* an isolated pair of neutral Sb and Te atoms, lowest electronic state found, head-on collision, by centre-of-mass energy: scalar-relativistic LDA (remark: not checked against measurements) distance of closest approach (at 1000 eV) 0.738 Å, distance of closest approach (at 3000 eV) 0.531 Å
* Nb5Te4 (I4/m), r2SCAN structure: r2SCAN + Boltzmann transport with a constant mean free path (remark: not checked against measurements) transverse orbital magnetoresistance Δρ/ρ (averaged over three axes, with field times mean free path at 100 T nm) 1.9 %, transverse orbital magnetoresistance Δρ/ρ (averaged over three axes, with field times mean free path at 1000 T nm) 58 %, longitudinal orbital magnetoresistance Δρ/ρ (averaged over three axes, with field times mean free path at 100 T nm) 1.0 %, longitudinal orbital magnetoresistance Δρ/ρ (averaged over three axes, with field times mean free path at 1000 T nm) 23 %
* Cl substituting for Ru at the Σ5 (210)[001] symmetric tilt grain boundary in CsCl-type RuAl, one solute atom per 1.19 nm²: r2SCAN meta-GGA (remark: not checked against measurements; the host has moments that may be an artifact) Rice-Wang change in the work of separation per solute atom (negative if embrittling) (solute left where the cleavage finds it) -2.49 eV, change in the work of separation per area (solute left where the cleavage finds it) -0.33 J/m², free-surface segregation energy from a substitutional site in bulk RuAl (negative if bound) (solute left where the cleavage finds it) -3.87 eV
* gaseous WCp(NO), name: (cyclopentadienyl)(nitrosyl)tungsten: ωB97M-V//ωB97X-D3(BJ) (remark: a ground state's spin is unsure; spin-contaminated) change in the cation's energy on relaxing from the neutral's geometry -0.18 eV, change in the anion's energy on relaxing from the neutral's geometry -0.15 eV
* sapphire (Al2O3), nearest-neighbor V_O–Ge_Al pair, charge state -1: r2SCAN meta-GGA (remark: such values missed their lab check) initial-state O 1s binding-energy shift from the perfect crystal (one atom 3.1 Å from the defect's centre) -0.21 eV, initial-state O 1s binding-energy shift from the perfect crystal (one atom 3.2 Å from the defect's centre, the lower in value of 2 sorts there) -1.14 eV, initial-state O 1s binding-energy shift from the perfect crystal (one atom 3.2 Å from the defect's centre, the higher in value of 2 sorts there) -0.25 eV, initial-state O 1s binding-energy shift from the perfect crystal (one atom 3.3 Å from the defect's centre) -0.34 eV, initial-state O 1s binding-energy shift from the perfect crystal (one atom 4.5 Å from the defect's centre) -0.57 eV, initial-state O 1s binding-energy shift from the perfect crystal (one atom 4.9 Å from the defect's centre) -0.66 eV
* Si-terminated bare CoSi2(111) surface (outermost trilayer Si-Co-Si), surface Co atom (bonded to 7 Si, and to Cl and Ti of the adsorbate; 0.4 Å below the adsorbate-free surface's top heavy atom) beside reacted TiCl4 (split into Cl3Ti (on Co and Si) and Cl (on Co and Si)), adsorption density 0.91 nm⁻²: RPBE ΔSCF on r2SCAN+rVV10 geometries (remark: its lab check passed, but had no case like this; its calibration, in a metal, may not carry over; other products may be lower) core-level Co 2p3/2 binding energy (from the Fermi level, calibrated to one measured line) 778.48 eV
* amorphous In-Zn mixed oxide with a molar In-to-Zn ratio of 1:5, O atom (bonded to 4 Zn; 3.37 Å from the defect) at an O vacancy (charge +2; the missing O was bonded to 4 Zn; nearest metals Zn at 1.9 Å, Zn at 2.0 Å, Zn at 2.1 Å, Zn at 2.5 Å and Zn at 2.9 Å): LAK on r2SCAN geometries (remark: such values missed their lab check; a learned potential made the glass) quadrupole coupling C_Q of ¹⁷O 2.64 MHz
* W (Pm-3n), F_i defect, most stable position, F coordination: 5 W, F source: F2(g): PBEsol on rescaled r2SCAN geometries (remark: not checked against measurements) solution energy (without zero-point energy) 2.04 eV, solution energy (with zero-point energy from r2SCAN) 2.08 eV
* an O vacancy near the interface of amorphous SiO2 on amorphous InGaZnO4 (model 2), 5.4 Å into the amorphous SiO2 from interface 1, total charge 0, reaction: Si-Si + H2O → Si-OH + H-Si: r2SCAN + harmonic transition-state theory (remark: one path at one site in one model; may include a change elsewhere in the stack; only H's modes are counted; no tunnelling; not checked against measurements) kinetic isotope effect on the forward rate, hydrogen over deuterium (at 125 °C) 4.4, kinetic isotope effect on the forward rate, hydrogen over deuterium (at 400 °C) 2.6, kinetic isotope effect on the reverse rate, hydrogen over deuterium (at 125 °C) 2.5, kinetic isotope effect on the reverse rate, hydrogen over deuterium (at 400 °C) 1.9
* gas-phase dissociative electron attachment e⁻ + Ge(dmamp) → Ge + dmamp⁻, dmamp: 1-dimethylamino-2-methyl-2-propoxo: ωB97M-V//ωB97X-D3(BJ) (remark: not checked against measurements; an atom's spin-orbit lowering may be too small) thermochemical threshold energy at 0 K 2.30 eV
* gaseous ScCl2Br, name: bromodichloroscandium: ωB97X-D3(BJ) Sc-Cl distance (center to ligand) 2.265 Å, Sc-Br distance 2.417 Å, Br-Sc-Cl angle 120 degrees, Cl-Sc-Cl angle 120 degrees
* Si3N4, N knock-on, β-Si3N4 structure, PKA off the threefold axes with 3 Si neighbors, 182-atom supercell, 0 K, recoil direction ~3° from [10-10] and 74° from the direction to a bonded neighbor, impact parameter 0.2 Å with the N atom 4.2 Å ahead: r2SCAN molecular dynamics farthest excursion of the struck atom (after a recoil of 11.9 eV) 1.55 Å, farthest excursion of the struck atom (after a recoil of 14.3 eV) 1.77 Å, farthest excursion of the struck atom (after a recoil of 17.2 eV) 2.35 Å, farthest excursion of the struck atom (after a recoil of 18.8 eV) 2.53 Å, farthest excursion of the struck atom (after a recoil of 20.6 eV) 4.46 Å